First-principles data

Formula	Space group	System	Functional	Remark	Result
Pd4Au4Ag	I4/mmm	(100) surface, 16.9 Å film	mBEEF	doubtful: it includes the strain energy of another functional's geometry	surface energy γ 1.24 J/m²
KMgCuS2	P2/c	neutral Cu vacancy, 40-atom cell	PBEsol+U	-	total spin magnetic moment of the cell 0.999 Bohr magnetons; largest on-site spin moment 0.265 Bohr magnetons